Within rev-vdW-DF2, the band of the O-H stretch of weakly hydrogen-bonded OH bonded to Si (one mode per cell) at the reacting site after the step O-MoCl4* + H2O → O-MoCl3(OH)* + HCl (earlier: MoCl5 binds at O-H and loses Cl as HCl) on α-cristobalite SiO2(101) with 4.9 single silanols per nm² (1.6 nm² cell) (remark: such values missed their lab check in r2SCAN+rVV10; the product may have lower forms) is found to have a harmonic wavenumber of 3433 cm-1.

The band of the bend of GeH bonded to three Si (2 modes per cell) at the reacting site after the step SiH2Cl2(g) → SiHCl2* + H* (at neighbouring atoms of two dimers in one row (bare Ge and bare Ge)) on clean Si(001)-2×1 (2.4 nm² cell) was studied in rev-vdW-DF2 (remark: the product may have lower forms), where its harmonic wavenumber (intensity-weighted mean) equals 546 cm-1.

Within r2SCAN+rVV10, the band of the Si-H stretch of SiH bonded to three N (9 modes per cell) on β-Si3N4(0001) with 6.0 Si-H and 6.0 NH per nm² (1.5 nm² cell) (remark: such values missed their lab check in r2SCAN+rVV10) is found to have a harmonic wavenumber (intensity-weighted mean) of 2218 cm-1, an anharmonic wavenumber (Morse estimate) of 2138 cm-1 and a harmonic wavenumber with D in place of H of 1595 cm-1.